Computed values

| Crystal | Symmetry | Case | Method | Remark | Result |
|---|---|---|---|---|---|
| hydrogenated amorphous silicon carbide (SiC:H) with 42% H (modelled as Si40C44H60) | - | one HCl molecule, at one cell's bottleneck, centred 1.48 Å from the nearest atom of the undisturbed glass, closest contact H to H 0.96 Å, at the transition state | r2SCAN+rVV10 | the glass is a bond-switching model; for the intact gas, which may also react with the glass; the gas reacts beyond the saddle | Bader charge q_mol of the molecule -0.26 e; bond length of the molecule 1.466 Å; displacement of the most displaced atom of the amorphous host 1.16 Å; ΔE_strain of the amorphous host 1.63 eV |
| NH2-terminated α-cristobalite SiO2(101) (4.9 NH2/nm²) | - | reaction NH2* + BuSH → SBu* + NH3 (BuSH = butanethiol), 1.63 nm² cell | rev-vdW-DF2//r2SCAN+rVV10 | r2SCAN+rVV10 missed its lab check on barriers; a higher saddle may lie on the way; the slab has a lower form; the surface is metastable, as it has a lower form | energy barrier with respect to the adsorbed state 0.97 eV; transition-state level, with the zero of energy at the separated reactants 0.37 eV |
| fluorine-on-oxygen substitutional defect in InGaZnO4 (amorphous, 270 K/ps cooling) | - | charge -1, as a fluoride ion, with two electrons trapped near it, with F bonded to Ga at 1.90 Å, In at 2.32 Å, In at 2.45 Å | r2SCAN | a learned potential made the glass; in a larger cell the conduction band may take its electrons | harmonic frequency of the defect's highest localized mode with the host clamped 406 cm^-1; net Bader charge of that fluorine atom -0.80 e |
| hydroxylated monoclinic ZrO2(001) surface with a bridging OH density of 7.5 nm⁻² | - | reaction O-HfCl3* + H2O → O-HfCl2(OH)* + HCl (co-reactant's ligand exchange; following O-H* + HfCl4 → O-HfCl3* + HCl; the grafted Hf is bonded to two O and one OH of the surface), 1.07 nm² cell | rev-vdW-DF2//r2SCAN+rVV10 | r2SCAN+rVV10 missed its lab check on barriers; a higher saddle may lie on the way; a lower path may exist; other bonds change too; the barrier may be largely the molecule's release from another site | activation energy with respect to the adsorbed reactant 0.97 eV; ΔE‡ measured from the infinitely separated reactants -0.13 eV; Ea,rev (from an intermediate) 0.83 eV; energetic span of the reaction path, desorption included (largest rise from any state to a later one) 1.08 eV |
| a-SiO2/a-InGaZnO4 stack | - | O atom (bonded to 2 Ga at 1.84 Å and 1 In at 2.34 Å; 1.7 Å from the defect's centre; 3.9 Å into the amorphous InGaZnO4 from the interface) at a Ga vacancy with added H (charge -2; 2.9 Å into the amorphous InGaZnO4 from the interface) in a stack | HSE06 ΔSCF | atoms' shifts narrowly missed their lab check; one small model of the interface; includes a wider rearrangement of the stack | O 1s XPS peak shift toward higher binding energy from the average position inside the amorphous InGaZnO4 before the defect is introduced -0.40 eV |
| gaseous ZrCp(NMe2) | - | name: (cyclopentadienyl)(dimethylamido)zirconium | ωB97M-V without VV10//ωB97X-D3(BJ) | - | total dipole moment 0.84 D |
| hydrogen interstitial (H_i) in a-In-Ga-Zn-O with In:Ga:Zn = 1:3:2 | - | charge -1, as a hydroxyl whose O is bonded to Ga at 1.90 Å, Ga at 1.96 Å, with the next O 1.69 Å from H | r2SCAN | a learned potential made the glass; this method's wavenumbers just missed their lab check | O-H stretching frequency in the harmonic approximation 3180 cm^-1; oxygen–hydrogen bond length 0.991 Å; Bader net charge on hydrogen 0.63 e |
| Hf_Ni in NiAl(110) (Al/Ni-terminated, site depth 0.2 Å) | - | - | rev-vdW-DF2 | this method missed its lab check on pure metals; run without spin, though it may be magnetic | reaction energy for substituting Hf for Ni, consuming solid Hf and forming ferromagnetic solid Ni 1.36 eV; E_seg (vs. equivalent site 4.2 Å deep, negative when this site is preferred) -1.12 eV |
| m-ZrO2(010) with TiN(001) top and bottom electrodes and 5.5 additional O atoms per nm² | - | N atom (bonded to 1 N at 1.35 Å and 3 Ti at 2.01 to 2.06 Å; 2.7 Å from the defect's centre; in the electrode's outer plane) at interstitial O (2.4 Å into the electrode from the electrode's outer plane) in a stack | PBEsol ΔSCF on r2SCAN geometries | atoms' shifts narrowly missed their lab check; one small model of the interface; includes a wider rearrangement of the stack; atoms move off their sites | N 1s core-electron binding energy (CEBE) from the Fermi level, with one-line calibration to experiment 397.60 eV; N 1s XPS chemical shift from the mean line of the electrode interior in the defect-free stack 0.21 eV; initial-state N 1s CLS vs. the mean electrode-interior line without the defect -0.06 eV; contribution of final-state effects to the nitrogen 1s XPS shift from the mean peak position inside the electrode of the defect-free system 0.27 eV |
| reaction IrH(CO)4(g) + 4 O3(g) → Ir(s) + 4 CO2(g) + 1/2 H2(g) + 4 O2(g) | - | - | ωB97M(2) with measured sublimation enthalpies | the same calculation in ωB97M-V missed its lab check | ΔH_298K for the reaction -16.75 eV |
| wurtzite Ga0.75Sc0.25N with Al on 50% of the cation sites | - | stress-free, one quasi-random Al24Sc12Ga12N48 cell, uniform polarization reversal through the layered hexagonal structure | PBEsol | not checked against measurements | activation barrier for ferroelectric switching 140.3 meV per formula unit; energy of the switched state referenced to the as-built state, dopants staying on the same sites 2.3 meV per formula unit |
| chlorine substituting for oxygen in amorphous indium zinc oxide with In:Zn = 2:1 | - | at an O site originally bonded to In at 2.11 Å, In at 2.14 Å, In at 2.16 Å, Zn at 2.39 Å | HISS | a learned potential made the glass; not checked against measurements; one site in one model | O vacancy filling energy relative to ½Cl2 (q = 0 empty, q = +1 filled, EF at the CBM, negative if exothermic) -2.40 eV; O vacancy filling energy relative to ½Cl2 (q = +2 empty, q = +1 filled, EF at the CBM, negative if exothermic) -0.82 eV |
| H loss from SiHBrI⁺ to give SiBrI⁺ in the gas phase | - | - | ωB97M-V//ωB97X-D3(BJ) | not checked against measurements | dissociation energy (T = 0 K) 3.50 eV |
| 4H-SiC | P6_3mc | Rh on the C site, 4H polytype, quasi-cubic (k) C site, charge +1 | HSE06 | from a small supercell, whose images affect the defect strongly | Rh-Si bond length (3 nearest Si atoms) 2.20 Å; Rh–Si stretching force constant for the 3 nearest Si neighbors 14.0 eV/Å²; interatomic distance r(Rh–Si) to the 4th closest Si atom 2.25 Å; spring constant along the line from rhodium to the 4th closest silicon atom 10.3 eV/Å² |
| amorphous Si36N22C28H54 (SiCN:H, [H] = 39 at.%) | - | reaction Si-N + H2S → Si-SH + H-N of one molecule with one Si-N bond, at one 1.79 Å bond picked for a low product, with the attacked Si bonded to 4 N, and the leaving N to 3 Si at angles of 112° and 127° to the bond | r2SCAN on r2SCAN+rVV10 geometries | the same calculation in r2SCAN+rVV10 missed its lab check on reaction energies; the glass is a bond-switching model | reaction energy ΔE referenced to the isolated molecule and the bare glass, negative if favorable -0.96 eV |
| the aqueous cleavage of the Al-O bond of Al(OH)2(H2O)-OSi(OH)3 (a cluster model of a silicate of Al) by H2PO4⁻ | - | 3 further explicit waters, etchant at 1 mol/L, a path on which the metal first binds the new group | PBE0-D3(BJ)/SMD//B3LYP-D4 | this method missed its lab check; in ωB97M-V/SMD it lies below a neighboring minimum, so is no barrier from that side; includes the metal's uptake of water; the metal may hold too few waters; forms with a further bridge, which can be much lower, were left out | relative Gibbs energy of TS2 (hydrogen transfer, 25 °C, separated reactants as zero) -33.8 kJ mol⁻¹ |
| monoclinic HfO2 | P2_1/c | Al on the Hf site, charge -1 | r2SCAN | such values missed their lab check, which had only other elements; the frozen core may make Hf's shifts 10 to 20% too large | ΔEB(Hf 4f) w.r.t. perfect bulk (initial-state approx., 1 atom, 3.1 Å from defect center) -0.29 eV; ΔEB(Hf 4f) w.r.t. perfect bulk (initial-state approx., 1 atom, 3.3 Å from defect center) -0.21 eV; Hf 4f binding energy shift from the defect-free crystal in the initial-state approximation, for one atom 3.4 Å from the defect centre (lower value of 2 site types at this distance) -0.25 eV; initial-state Hf 4f core-level shift (CLS, binding-energy scale) from pristine bulk for one atom in the shell 3.4 Å from the defect center, higher in value of the shell's 2 site classes -0.18 eV; ΔEB(Hf 4f) w.r.t. perfect bulk (initial-state approx., 1 atom, 3.5 Å from defect center) -0.39 eV; ΔEB(Hf 4f) w.r.t. perfect bulk (initial-state approx., 1 atom, 3.6 Å from defect center) -0.33 eV |
| reaction cyclo[C(CH3)(O)CHCHCHCHCH]* → PhMe* + O* on Mo(110) | - | - | rev-vdW-DF2 | this method missed its lab check | reaction barrier measured from the adsorbed reactant 0.12 eV |
| a-Al2O3 slab with 7.2 surface OH per nm² | - | reaction C3H9Si* + H2 → C3H10Si + H* at a full inhibitor layer of (diethylamino)trimethylsilane (bound by SiMe3(NEt2) + H* → SiC3H9* + C4H11N; 2.7 per nm²), 1.11 nm² cell, gas at 10 Pa | transition-state theory on rev-vdW-DF2//r2SCAN+rVV10 | r2SCAN+rVV10 missed its lab check on layers' densities and losses; one patch of a glass that a learned potential made; the slab has a lower form; with estimated vibrations | log10[k(250 °C)/s⁻¹] for the adsorbed precursor state reacting -11.3 |
| Ge(100)-p(2×2) + 1.6 F/nm², adsorbed on the bare buckled-dimer surface | - | removal of one surface atom as GeF(g), 1.28 nm² cell | HSE06//r2SCAN+rVV10 | not checked against measurements; an upper bound | minimum removal energy over the sites sampled, any ligands coming from the surface 4.21 eV |
| gas-phase dissociative electron attachment e⁻ + LaH(vinyl)2 → LaH(vinyl) + C2H3⁻ | - | - | r2SCAN-D4//ωB97X-D3(BJ) | not checked against measurements | thermochemical threshold at 0 K 2.65 eV |
| Ru(acac)(CO)2 adsorbed on Ru(0001) precovered with 15.7 Si per nm² | - | 1.59 nm² cell, acac: acetylacetonate | rev-vdW-DF2 | this method missed its lab check on clean surfaces; the search may have missed a lower arrangement of the layer | formation energy relative to Ru(s), CH4(g), H2O(g) and H2(g) 6.40 eV |
| WSi2 | I4/mmm | vacancy-mediated migration of La, on Si's site, paired with a vacancy of Si | optB86b-vdW on r2SCAN geometries | not checked against measurements; an upper bound; activation energies built on it missed their lab check | in-plane migration barrier, (001) plane 1.98 eV; Em (3D), upper bound 2.90 eV |
| gas-phase ion-pair formation e⁻ + C2F5CH=CH2 → CH2CHCF2⁺ + CF3⁻ + e⁻ | - | parent molecule: 3,3,4,4,4-pentafluoro-1-butene | ωB97M-V//ωB97X-D3(BJ) | not checked against measurements | thermochemical threshold at 0 K 9.41 eV |
| gas-phase DI channel e⁻ + GaF2 → 2e⁻ + GaF⁺ + F | - | - | r2SCAN-D4//ωB97X-D3(BJ) | not checked against measurements | thermochemical threshold at 0 K 13.58 eV |
| Si(111), with one H on each top Si atom, then modified (H replaced by F: 5.2 per nm²) | - | recoil ejection of SiF from the surface, kick along the outward normal to the group SiF as a whole, which has 3 Si-Si bonds to the surface and whose Si lies 1.62 Å below the highest atom, 1.15 nm² cell at 0 K, one trajectory after a recoil of 7.459 eV | r2SCAN molecular dynamics | - | magnetization integrated over the atomic spheres of the SiF at 10.3 fs 0.00 Bohr magnetons; magnetization integrated over the atomic spheres of the SiF at 20.8 fs 0.00 Bohr magnetons; magnetization integrated over the atomic spheres of the SiF at 34.3 fs 0.17 Bohr magnetons; magnetization integrated over the atomic spheres of the SiF at 52.3 fs 0.08 Bohr magnetons; magnetization integrated over the atomic spheres of the SiF at 76.3 fs 0.12 Bohr magnetons; magnetization integrated over the atomic spheres of the SiF at 106.3 fs 0.19 Bohr magnetons |
| Ag at the coincidence interface between Ru(0001) and β-Si3N4(0001) | - | one solute atom per 1.58 nm², matched at 25:3 surface cells, rotated by 30°, Si3N4 strained by 2.6% and 2.6% | r2SCAN | not checked against measurements; an idealized interface, with no sites tried inside the Si3N4 | segregation energy at the most stable site, relative to a substitutional site in bulk Ru (negative = favorable segregation) -1.54 eV |
| SiO2 on Si3N4 (model 2) | - | O atom (bonded to 2 Si at 1.68 to 1.69 Å with an angle of 116°; 2.1 Å into the amorphous Si3N4 from the interface) in a stack | HSE06 | one small model of the interface | q_IAO(O) in the ground state -0.91 e |
| HCHO(a) → CH2(a) + O(a) on the Si-terminated (10-12) face of NbSi2 | - | - | rev-vdW-DF2 | this method missed its lab check; the surface itself rearranges | reaction barrier measured from the adsorbed reactant 0.85 eV; apparent activation barrier, referenced to the gas-phase reactant -1.06 eV |
| unsupported ultrathin film of rutile-phase SnO2 (P42/mnm) consisting of 6 cation planes parallel to (101) | - | with 1 HF taken up on each face per 27 Å² cell | r2SCAN+rVV10 | not checked against measurements | cation sublattice layer spacing L1–L2 (L1 at the surface, both faces averaged) 2.631 Å; cation sublattice layer spacing L2–L3 (L1 at the surface, both faces averaged) 2.660 Å; cation sublattice layer spacing L3–L4 (L1 at the surface, both faces averaged) 2.649 Å |
| C_Ni defect at a site 5.2 Å under the (100) surface of ferromagnetically ordered Ni | - | C relaxes off the site | BEEF-vdW on rescaled rev-vdW-DF2 geometries | the same calculation in rev-vdW-DF2 missed its lab check on pure metals | substitutional formation energy (C from CH4(g) − 2 H2(g), Ni to ferromagnetic solid Ni) 3.21 eV |
| gaseous Te(CF3)Cl | - | name: chloro(trifluoromethyl)tellurium | ωB97M-V//ωB97X-D3(BJ) | not checked against measurements | first vertical ionization energy 9.24 eV; adiabatic ionization energy 9.09 eV; vertical EA 0.92 eV; adiabatic electron affinity Eea 2.04 eV |